Si₄O₅N₂/Si(001), Si atom (bonded to 1 O at 1.63 Å, 2 N at 1.71 to 1.72 Å and 1 Si at 2.42 Å; 1.4 Å from the defect's centre; 1.0 Å into the amorphous Si4O5N2 from the interface) at an N vacancy (charge 0; spin moment 1 μB; 0.4 Å into the amorphous Si4O5N2 from the interface) in a stack
functional: PBEsol ΔSCF on HSE06 geometries
remark: atoms' shifts narrowly missed their lab check; one small model of the interface; the frozen core made Si's shifts 12% too large in test molecules
ΔEB^initial(Si 2p) vs. the same atom without the defect: 0.18 eV
final-state contribution to the Si 2p core-level shift relative to the same atom without the defect: -0.43 eV

magnesium monoxide in Fm3̄m, defect pair of a Na-for-Mg substitution and a Ti-for-Mg substitution, charge 0, spin 1/2, about Cs symmetry, nucleus: O with 1 Ti at 2.07 Å and 5 Mg at 2.12 to 2.18 Å, 2.07 Å from the atom with the most spin
functional: r2SCAN on HSE06 geometries
CQ(¹⁷O): -0.42 MHz
N↑ − N↓ in the atom's Voronoi cell: -0.002 electrons

amorphous In-Ga mixed oxide with a molar In-to-Ga ratio of 2:1, O atom (bonded to 3 In and 1 Ga; 3.12 Å from the defect) at interstitial H (charge +1; as a hydroxyl; nearest metals In at 2.3 Å, Ga at 2.4 Å, Ga at 2.7 Å, In at 3.0 Å and In at 3.2 Å)
functional: r2SCAN meta-GGA
remark: not checked against measurements; a learned potential made the glass; without the cell's charged background, about 0.2 eV higher per unit of positive charge; with the core hole its sign may differ
initial-state chemical shift of the O 1s binding energy from its mean in the defect-free film: 0.80 eV
initial-state O 1s core-level binding energy shift relative to the same atom in the defect-free structure: 0.30 eV

the third transition state in the aqueous cleavage of the Al-N bond of Al(OH)2(H2O)-NHAl(OH)2(H2O) (a cluster model of AlN) by oxalic acid, 3 further explicit waters, etchant at 1 mol/L, a path on which the metal first binds the new group; at this point: Al-N breaks
functional: ωB97M-V/SMD//B3LYP-D4
Wiberg bond index of the Al–N bond to the leaving group: 0.07
partial charge on the central Al from IAO population analysis: 1.51 e
leaving N atom charge (IAO): -1.09 e

hafnium zirconate in Pc, defect pair of a Ta-for-Hf substitution and the O self-interstitial, polar orthorhombic phase, Hf and Zr in alternate (001) planes, charge -2, spin 1/2, about C1 symmetry, nucleus: Ta with 8 O at 2.00 to 2.65 Å, part of the defect and with the most spin
functional: PBEsol on HSE06 geometries
remark: transition-metal guests' couplings missed their lab check; the orbital term is left out, and may be large; the isotropic part lacks core polarization
¹⁸¹Ta anisotropic hyperfine parameter b (A∥ = a + 2b): 53.1 MHz

a-HfO₂ (6.7 F/nm²), C atom (bonded to 3 H and Ga; C-Ga 1.94 Å) of intact adsorbed GaMe3, adsorbate coverage of 0.84 per nm²
functional: PBEsol ΔSCF on r2SCAN+rVV10 geometries
remark: its lab check passed, but had no case like this; one small patch, and a learned potential made the glass; the surface is metastable, as it has a lower form
C 1s BE (vs. E_vac of the adsorbate-free surface, one-point calibration to experiment): 288.83 eV

monoclinic zirconium(IV) oxide in P2₁/c, defect pair of a C-for-O substitution and a F-for-O substitution, charge 0, spin 1/2, on the O site with 4 Zr at a mean 2.21 Å and the O site with 3 Zr at a mean 2.09 Å, about C1 symmetry, nucleus: O with 4 Zr at 2.15 to 2.30 Å, 2.59 Å from the atom with the most spin
functional: HSE06 hybrid DFT
remark: this charge is never the stable one
integrated p spin density inside the atomic PAW sphere: 0.045 electrons

V_O with 2 N substituting for 2 adjacent O, near the amorphous Al₂O₃/amorphous InGaZnO₄ interface, d_int = 5.1 Å (in a-Al₂O₃, from interface #1)
functional: HSE06 hybrid DFT
remark: one site in one model; the defect moves or rebonds away from this site; an unsure charge correction; this method missed its lab check
ε(+6/+5) − E_VBM, a-InGaZnO₄: 1.14 eV

the aqueous cleavage of the Si-C bond of SiF3-CH2NH2 (a cluster model of a low-k film, as made or after a plasma) by F⁻, 3 further explicit waters, etchant at 1 mol/L, associative path
functional: r2SCAN-D4/SMD//B3LYP-D4
remark: this method missed its lab check
reactant-complex free energy at 25 °C, referenced to the free reactants: 30.1 kJ mol⁻¹
ΔG(INT1, adduct) at 25 °C relative to separated reactants: -50.9 kJ mol⁻¹
free energy of the second transition state (formation of the Si–F bond) relative to the isolated reactants at 25 °C: -19.5 kJ mol⁻¹
ΔG(IM2) relative to isolated reactants (adduct, T = 25 °C): -43.5 kJ mol⁻¹
Gibbs energy of the third transition state relative to the separated reactants (Si-C breaks and 3 H transfers, 25 °C): 57.1 kJ/mol
ΔGPC relative to isolated reactants (T = 25 °C): -139.1 kJ mol⁻¹

layered hexagonal (held flat) AlN with Be on 4.17% of the cation sites and Zr on 4.17% of the cation sites, stress-free, one quasi-random Al44Be2Zr2N48 cell
functional: DFT-LDA
remark: not checked against measurements
relative energy (wurtzite phase = 0): 164.1 meV per formula unit

low-density a-InGaZnO₄ (ρ = 5.24 g/cm³), Ga atom (with a share of the trapped electrons; neighbours O at 1.85, 1.93 and 1.98 Å; nearest metal Ga at 2.55 Å; 1.46 Å from the defect) at an O vacancy (charge 0; the missing O was bonded to 2 Ga and 1 Zn; nearest metals Ga at 1.3 Å, Ga at 1.5 Å, Zn at 3.1 Å, Ga at 3.9 Å and In at 3.9 Å)
functional: r2SCAN meta-GGA
remark: not checked against measurements; a learned potential made the glass; with the core hole its sign may differ
initial-state chemical shift of the Ga 1s binding energy from its mean in the defect-free film: -0.09 eV
initial-state Ga 1s core-level binding energy shift relative to the same atom in the defect-free structure: 0.30 eV

an extra Bi atom in amorphous Ta50Si20N30, relaxed from the largest voids, mean over sites
functional: r2SCAN meta-GGA
remark: this method missed its lab check; a learned potential made the glass; an estimate, as the glass settled further at some sites; single hops understate the barrier to diffusion
E_sol at the saddle point of the easiest hop, referenced to bulk Bi: 4.88 eV

bare Ir(111), Hf atom (bonded to 3 N and C, and to 2 Ir of the surface) of intact adsorbed HfCp(NMe2)3, coverage 0.98 per nm²
functional: PBEsol ΔSCF on r2SCAN+rVV10 geometries
remark: its lab check passed, but had no case like this; partly dissociated, with a bond stretched by over 18%; its calibration, in a metal, may not carry over; less sure for a transition metal in a compound
EB(Hf 4f7/2) (EF = 0, calibrated to one experimental line): 14.99 eV

Al₃InP₄ in P4̄3m, Hf-for-In substitution, alloy with ordered site occupancies
functional: HSE06 hybrid DFT
r_min(Hf–P), charge state q = +1: 2.50 Å
displacement of Hf from the lattice site in charge state +1: 0.02 Å
r_min(Hf–P), charge state q = 0: 2.51 Å
displacement of Hf from the lattice site in charge state 0: 0.01 Å

amorphous In-Ga-Zn-O (In:Ga:Zn = 1:1:4), Ga atom (bonded to 4 O; 3.67 Å from the defect) at an O vacancy holding two H (charge 0; as two H on metals; the missing O was bonded to 2 In and 2 Zn; nearest metals In at 2.0 Å, Zn at 2.1 Å, Zn at 2.2 Å, In at 2.9 Å and Ga at 3.1 Å)
functional: HSE06 on r2SCAN geometries
remark: such values missed their lab check; a learned potential made the glass
⁷¹Ga C_Q: -26.6 MHz

wurtzite aluminium nitride, defect pair of a Ga-for-Al substitution and a Li-for-Al substitution, charge 0, spin 1, about Cs symmetry, nucleus: N with 2 Al at 1.89 Å, 1 Ga at 1.93 Å and 1 Li at 2.27 Å, 3.46 Å from the atom with the most spin
functional: DD-PBE0 on HSE06 geometries
a_iso(¹⁴N): 11.0 MHz
axial part b of the ¹⁴N hyperfine interaction (A∥ = a_iso + 2b): 17.0 MHz
quadrupolar coupling constant CQ for nitrogen-14: 4.97 MHz
N↑ − N↓ in the atom's Voronoi cell: 0.725 electrons

bare WC(0001), ending in W, ordered monolayer of the carboxylic acid C9H18O2 (R-COOH → RCOO* + ½ H2, R = octyl), packing density 3.9 molecules/nm², 2 per supercell
functional: rev-vdW-DF2
remark: this kind of calculation missed its lab check; such changes were mostly too negative; a carboxylate has bent over, and binds through its carbon too
ΔWF upon coating: -1.37 eV

Ir_Si in TaSi₂(101̄2) (Si termination, depth 0.4 Å)
functional: rev-vdW-DF2
vertical position of Ir above the clean surface's outermost atoms: -0.30 Å
Ir displacement from the ideal lattice site: 0.22 Å
shortest Ir–Si distance: 2.46 Å
shortest Ir–Ta distance: 2.63 Å
Bader net atomic charge Q(Ir): -1.15 e
largest host-lattice atomic displacement u_max: 0.52 Å

hydroxylated α-cristobalite SiO₂(101) with 4.9 single silanols per nm², reaction O-GaCl2* + Sb(SiMe3)3 → O-GaCl(Sb(SiMe3)2)* + SiMe3Cl (ligand swap with a co-reactant; following O-H* + GaCl3 → O-GaCl2* + HCl; the grafted Ga is bonded to one O and one OH of the surface), 1.63 nm² simulation cell
functional: HSE06-D3(BJ)//r2SCAN+rVV10
remark: not checked against measurements
adsorption energy before reaction (negative if bound): -1.71 eV
overall reaction energy, from separated reactants to separated products: -0.62 eV
energy of the separated products relative to the separated reactants, at the best site found: -1.08 eV
pre-desorption reaction energy, from separated reactants to adsorbed products: -1.40 eV
product desorption energy: 0.78 eV

bare Ru(101̄0) following fluorine adsorption, 26.2 × 10¹⁴ cm⁻² F added, reaction 1/2 F2(g) → F(surface), in-plane supercell area: 0.92 nm2
functional: RPBE//r2SCAN+rVV10
remark: r2SCAN+rVV10 missed its lab check; a rebuilt layer, which a real surface needn't reach; its electronic state is in doubt; r2SCAN+rVV10's magnetism here may be an artefact
mean energy of reaction for building up this coverage from zero: -2.13 eV
mean reaction energy between 17.4 nm⁻² and this coverage: -1.55 eV

(2×1) Si(100) with one fluorine atom chemisorbed on each atom of the surface dimers, etch step (*Si)2(*SiF)CF + HF(g) → (*Si)2CHF + *SiF2 (HF breaking the C-Si dimer bond; C in place of the reacting Si atom), lateral cell size: 1.18 nm²
functional: HSE06-D3(BJ)//r2SCAN+rVV10
remark: not checked against measurements
reactant adsorption energy (negative if bound): -0.31 eV

layered hexagonal phase of AlN containing strontium at 4.17% and titanium at 4.17% of the cation sites, constrained to stay flat, fully relaxed, single Al₄₄Sr₂Ti₂N₄₈ SQS
functional: r2SCAN+rVV10
remark: not checked against measurements
a lattice parameter: 3.335 Å
cell length c: 4.215 Å

amorphous In-Ga-Zn oxide (In:Ga:Zn = 5:1:3), In atom (bonded to 6 O; to 5 O without the defect; 2.47 Å from the defect) at an O vacancy (charge +2; the missing O was bonded to 2 In and 1 Ga; nearest metals In at 1.4 Å, In at 2.5 Å, Zn at 2.9 Å, Ga at 3.0 Å and Zn at 3.3 Å)
functional: r2SCAN meta-GGA
remark: not checked against measurements; a learned potential made the glass; includes a lasting rearrangement of the glass; without the cell's charged background, about 0.2 eV higher per unit of positive charge; with the core hole its sign may differ
initial-state chemical shift of the In 1s binding energy from its mean in the defect-free film: 0.07 eV
initial-state In 1s core-level binding energy shift relative to the same atom in the defect-free structure: -0.10 eV

amorphous Ga-Zn mixed oxide with a molar Ga-to-Zn ratio of 2:1, Ga atom (bonded to 4 O; 3.21 Å from the defect) at an O vacancy holding one H (charge -1; as H on metal; the missing O was bonded to 2 Ga and 1 Zn; nearest metals Ga at 1.4 Å, Zn at 1.8 Å, Ga at 2.2 Å, Ga at 3.1 Å and Ga at 3.2 Å)
functional: LAK on r2SCAN geometries
remark: such values missed their lab check; a learned potential made the glass; metals trap two of the electrons
⁷¹Ga C_Q: -14.7 MHz